{"formula": "amorphous SiO2 with 4.1 OH per 100 Å² of surface", "case": "reaction [CHO2]* + Ru(tmm)(CO)3 → [CHO2]Ru(tmm)(CO)2* + CO (Ru(tmm)(CO)3 = tricarbonyl(trimethylenemethane)ruthenium) at a full inhibitor layer of HCOOH (bound by HCOOH + OH* → CHO2* + H2O; 4.1 per nm²), less one molecule per cell,, 1.45 nm² cell, gas at 10 Pa", "xc": "transition-state theory on optB88-vdW//r2SCAN+rVV10", "remark": "not checked against measurements; an unconfirmed saddle; one patch of a glass that a learned potential made; the slab has a lower form; with estimated vibrations", "Arrhenius activation energy referenced to the adsorbed state at 250 °C [eV]": 1.58, "log10[k(250 °C)/s⁻¹] for the adsorbed precursor state reacting": -3.3, "log10(k_rev/s⁻¹) at 250 °C": 8.1, "base-10 logarithm of the reactive sticking coefficient, 250 °C": -14.8}
{"formula": "amorphous Si3N4 with 4.3 F and 4.3 NH per nm²", "case": "reaction N-H* + MoCl5 → N-MoCl4* + HCl, 1.16 nm² cell, gas at 10 Pa", "xc": "transition-state theory on rev-vdW-DF2//r2SCAN+rVV10", "remark": "this method missed its lab check on sticking probabilities; its edge-sharing tetrahedra may be unusually reactive; one patch of a glass that a learned potential made; the slab has a lower form", "Arrhenius activation energy referenced to the adsorbed state at 250 °C [eV]": 0.73, "log10[k(250 °C)/s⁻¹] for the adsorbed precursor state reacting": 6.0, "log10(k_rev/s⁻¹) at 250 °C": 4.4, "base-10 logarithm of the reactive sticking coefficient, 250 °C": -4.8}